Calculations on CePd2Al7In (Cm, no. 8) with DFT (PBEsol) yield a mean bond length at the Al site for 7-fold coordination of 2.729 Å and a mean bond length at the In site for 7-fold coordination of 2.780 Å.
With r2SCAN meta-GGA, we obtain for V_Al (q = 0) (site 2 of 2) in ordered Sc3Ga0.25Al0.75 (P4/mmm, no. 123) (32 atoms per supercell) an average displacement of first-nearest-neighbor atoms away from the defect site of 0.059 Å and a largest host-atom relaxation distance of 0.092 Å.